Computed values

- 3R delafossite YCuO2, yttrium-site cadmium, 1 of 7 replaced: DFT-HSE06 calculated widest band gap in the vicinity of the Fermi level 3.052 eV, calculated HOMO-LUMO energy gap ΔEHL 0.000 eV, net magnetic moment of the simulation cell (spin only) 1 μ_B, maximum site-projected spin moment 0.183 μ_B [experimental value: undoped YCuO2 (phase not stated): optical gap 3.5 eV]
- RuPt5Ag4Cu4 (P1, #1): SevenNet-l3i5 (machine-learned potential) formation enthalpy 0.02 eV/atom
- SrPdGa2 (R-3m, #166), (11-20) facet, 10.8-Å-thick slab: DFT-PBEsol γ_surf 0.99 J m-2
- MgPb4S4Se (Imm2, #44), (100) facet, 8.1-Å-thick slab: DFT-r2SCAN E_vac − E_CBM 3.01 eV
- CdHg4Zn2Te7 (Imm2): DFT-r2SCAN unit cell dimension a 4.539 Å, b-axis lattice constant 4.539 Å, c-axis lattice parameter 45.34 Å
- BaAg2InSe4 (I-42m, #121), neutral barium vacancy defect, 32-atom host supercell, chemical potentials taken from the elemental phases: DFT-r2SCAN formation enthalpy 6.69 eV
- Pd2B (Pnnm, #58), palladium-site molybdenum, 1 of 16 replaced: GAM density of states within about 0.4 eV of the Fermi energy 0.355 states/eV per atom
- SrAuBi (F-43m, #216), neutral strontium vacancy defect, 24-atom simulation cell: DFT-PBEsol density of states within about 0.4 eV of the Fermi energy 0.377 states/eV per atom
- LaAg3Sb2 (P-3m1, #164), (10-10) facet, 16.0-Å-thick slab: DFT-r2SCAN mean distance to the closest neighbouring atom 2.851 Å, separation of the film's two opposite outermost atomic planes 15.12 Å, smallest interatomic separation 2.652 Å
- gamma-Mg2GeO4, oxygen-site bromine, 1 of 32 replaced: SCAN net magnetic moment of the simulation cell (spin only) 1 μ_B, maximum site-projected spin moment 0.283 μ_B
- chalcopyrite CuBS2: DFT-PBEsol VRH shear modulus G 67.34 GPa, VRH-averaged elastic modulus E 171.8 GPa, elastic tensor component C11 191.1 GPa, elastic tensor component C12 98.73 GPa, elastic tensor component C13 97.28 GPa, elastic tensor component C33 180.2 GPa
- AuAg5Zn6 (Cmmm, #65), (010) facet, 19.7-Å-thick slab: DFT-r2SCAN calculated bandgap energy 0.00 eV
- Ga4AlP4Sb (Cm, #8), (010) facet, 7.9-Å-thick slab: SOGGA E_vac − E_CBM 4.14 eV
- Zr8Cu2GaPd (P422, #89): WC density of states within about 0.4 eV of the Fermi energy 1.256 states/eV per atom
- MgZn2Se2Te (P3m1, #156), neutral tellurium vacancy defect (next to 3 Mg and 1 Zn), 48-atom simulation cell: DFT-HSE06 calculated widest band gap in the vicinity of the Fermi level 1.190 eV, calculated HOMO-LUMO energy gap ΔEHL 1.190 eV
- MnNiSe2 (P-3m1), neutral Ar interstitial, 36-atom cell: DFT-r2SCAN (remark: doubtful) density of states within about 0.4 eV of the Fermi energy 0.248 states/eV per atom, spin polarisation of the electronic states near the Fermi level 14.78 %, maximum site-projected spin moment 4.353 μ_B
- VMoAs4 (Cm, #8), arsenic-site tin (next to 3 As, 2 Mo and 1 V), 1 of 24 replaced: optPBE-vdW substitution energy 0.66 eV
- GaAlP2 (C2/m), (100) surface, 6.4 Å film: r²SCAN+D4 E_vac − E_CBM 3.10 eV
- Zr4PtCu (I422): DFT-PBEsol V/N 19.0 Å³/atom
- Pb4AsSbBr2 (P2/m, #10), bromine-site sulfur (site 2 of 2), 1 of 8 replaced: DFT-HSE06 calculated HOMO-LUMO energy gap ΔEHL 0.000 eV
- TaRuAu (I4mm, #107), (110) facet, 7.0-Å-thick slab: DFT-HSE06 calculated bandgap energy 0.00 eV
- CoPbO6At (P312, #149), neutral hydrogen interstitial, 27-atom simulation cell: M06-SX (remark: doubtful: differences from other cells or methods may come from unequal k-meshes, smearings or other settings) maximum site-projected spin moment 0.358 μ_B
- Ni4Au2Si7 (C2/m, #12), (001) facet, 14.9-Å-thick slab: r²SCAN+SOC density of states within about 0.2 eV of the Fermi energy 0.351 states/eV per atom
- Pb6SnSe4Te3 (Cm), neutral Se vacancy (site 2 of 4), 42-atom cell: SOGGA11-X (remark: doubtful) calculated widest band gap in the vicinity of the Fermi level 1.598 eV
- W4AlSe8 (F-43m), (001) surface, 10.1 Å film: HSE03 work function φ 4.69 eV
- Cu2Sb2S5, antimony-site titanium in a sheet, 1 of 8 replaced: DFT-r2SCAN (remark: doubtful: the cells may differ in a second way, such as a distortion that only some of them made, so their differences needn't come from the stated change) density of states within about 0.4 eV of the Fermi energy 0.495 states/eV per atom
- MgLa2Pt2Al3 (Cm): PET-MAD-S 1.6 (machine-learned potential) VRH shear modulus G 31.05 GPa, VRH-averaged elastic modulus E 82.26 GPa, isotropic Poisson ratio (VRH) 0.325, longitudinal acoustic velocity (polycrystalline average) 4.028 km s⁻¹, vt (polycrystal) 2.053 km s⁻¹, θD from the mean sound velocity 245.2 K
- Sc2Ge2Te5 (Cm), (010) surface, 5.8 Å film: DFT-PBEsol calculated smallest direct gap 1.194 eV
- H6CoN2Cl2 (Imma), neutral Cl vacancy, 44-atom cell: PBEsol+SOC (remark: doubtful: the moment doesn't fit the electron count, so bands are partly filled on this k-mesh) net magnetic moment of the simulation cell (spin only) 5.444 μ_B, maximum site-projected spin moment 1.990 μ_B, maximum absolute local orbital moment 0.192 μ_B
- Sr3PdCu (P21/m, #11): r²SCAN+rVV10 formation enthalpy -0.23 eV/atom
- HfTa2MoC3 (R3m, #160): DFT-r2SCAN V/N 12.4 Å³/atom
- Ni2CuIn (I4/mmm, #139): DFT-PBEsol (remark: without LO-TO splitting) highest phonon wavenumber at q = 0 (without LO–TO splitting) 252 cm⁻¹